Compound	System	Theory	Remark	Result
alpha-cristobalite SiO2 (101) surface carrying 4.9 × 10¹⁴ single silanols/cm²	band of the C-C stretch of CH3 bonded to C (one mode per cell) at the reacting site after the step Hf-O-H* + ZnEt2 → Hf-O-ZnEt* + C2H6 (earlier: HfCl4 binds at O-H and loses Cl as HCl, then H2O replaces the grafted group's Cl with OH, releasing HCl (three times)), 1.6 nm² cell	PBEsol	another conformer than in r2SCAN+rVV10; the product may have lower forms	average length of the bonds undergoing the stretching vibration 1.528 angstrom
β-phase Si3N4 (0001) surface with areal densities of 6.0 NH2/nm² and 6.0 NH/nm²	band of the symmetric N-H stretch of weakly hydrogen-bonded NH2 bonded to Hf and Si (the higher in wavenumber of 2 such; one mode per cell) at the reacting site after the step N-HfCl2(NH2)* + NH3 → N-HfCl(NH2)2* + HCl (earlier: HfCl4 binds at N-H and loses Cl as HCl, then NH3 replaces the grafted group's Cl with NH2, releasing HCl), 1.5 nm² cell	r2SCAN+rVV10	the product may have lower forms	average length of the bonds undergoing the stretching vibration 1.011 angstrom; Cartesian spring constant between the bonded atoms along the internuclear axis 41.8 eV/Å²; H···N hydrogen-bond length 2.42 angstrom
Si(001)-2×1 surface without adsorbates	band of the Ge-Si stretch of SiH bonded to two Cl and Ge (one mode per cell) at the reacting site after the step SiH2Cl2(g) → SiHCl2* + H* (at neighbouring atoms of two dimers in one row (bare Ge and bare Ge)), 2.4 nm² cell	PBEsol	the product may have lower forms	average length of the bonds undergoing the stretching vibration 2.368 angstrom